Calculated properties

[Boltzmann equation in the hybrid HSE06] Cs3AsTe3 (space group R3m), temperature: 300: mean lattice thermal conductivity at 300 K by the Boltzmann equation in HSE06 = 0.25 W/(m K), lattice thermal conductivity in its worst direction at 300 K by the Boltzmann equation in HSE06 = 0.16 W/(m K), ratio of the best direction's lattice thermal conductivity to the worst's at 300 K by the Boltzmann equation in HSE06 = 2.62, mean width of the phonons, as a share of their frequency, at 300 K by the Boltzmann equation in HSE06 = 6.61 %, share of the lattice thermal conductivity that is tunnelling between modes at 300 K by the Boltzmann equation in HSE06 = 22.99 %
[Boltzmann equation in the hybrid HSE06] orthorhombic O8Sn3Zr (space group No. 47), temperature: 300: mean lattice thermal conductivity at 300 K by the Boltzmann equation in HSE06 = 33.28 W/(m K), lattice thermal conductivity in its worst direction at 300 K by the Boltzmann equation in HSE06 = 27.27 W/(m K), ratio of the best direction's lattice thermal conductivity to the worst's at 300 K by the Boltzmann equation in HSE06 = 1.63, mean width of the phonons, as a share of their frequency, at 300 K by the Boltzmann equation in HSE06 = 1.00 %, share of the lattice thermal conductivity that is tunnelling between modes at 300 K by the Boltzmann equation in HSE06 = 1.00 %
[Boltzmann equation in the hybrid HSE06] triclinic Cu2GeO8Pb2SiTl2 (space group No. 2), temperature: 300 (remark: relaxed again to a volume 9% larger than its try's): mean lattice thermal conductivity at 300 K by the Boltzmann equation in HSE06 = 0.43 W/(m K), lattice thermal conductivity in its worst direction at 300 K by the Boltzmann equation in HSE06 = 0.26 W/(m K), ratio of the best direction's lattice thermal conductivity to the worst's at 300 K by the Boltzmann equation in HSE06 = 2.42, mean width of the phonons, as a share of their frequency, in HSE06 at 300 K = 6.3 %, share of the lattice thermal conductivity that is tunnelling between modes in HSE06 at 300 K = 51 %
[Boltzmann equation in the hybrid HSE06] monoclinic Cu2HfMgO4 (space group No. 12), temperature: 300: mean lattice thermal conductivity at 300 K by the Boltzmann equation in HSE06 = 13.10 W/(m K), lattice thermal conductivity in HSE06 at 300 K in the worst direction = 7.00 W/(m K), ratio of the best direction's lattice thermal conductivity to the worst's at 300 K by the Boltzmann equation in HSE06 = 2.82, mean width of the phonons, as a share of their frequency, at 300 K by the Boltzmann equation in HSE06 = 1.90 %, share of the lattice thermal conductivity that is tunnelling between modes at 300 K by the Boltzmann equation in HSE06 = 1.63 %